LAK run on SiC (P63mc) (remark: doubtful: it includes the strain energy of another functional's geometry) finished: ΔHf = -0.30 eV/atom; vs expt.: SiC (β, cubic, F-43m): formation enthalpy -0.338 eV/atom (298 K)
DFT (PBEsol) run on Ga2Al3P4As (R3m) finished: ΔHf = -0.48 eV/atom
WC run on MoTe2, nanosheet finished: ΔHf = -0.21 eV/atom
DFT-LDA run on Na2TiMoO6 (P4/mmm) (remark: doubtful: it includes the strain energy of another functional's geometry) finished: ΔHf = -2.57 eV/atom
DFT (PBEsol) run on In6N5P (P3m1) finished: ΔHf = 0.01 eV/atom
DFT (PBEsol) run on Sr2TiSnO6 (P4/mmm) (remark: doubtful: it includes the strain energy of another functional's geometry) finished: ΔHf = -2.75 eV/atom
DFT (PBEsol) run on BaSrNiBiO6 (F-43m) finished: ΔHf = -1.75 eV/atom
PBE+D3(BJ) run on WMo2ReS8 (P3m1) finished: ΔHf = -0.85 eV/atom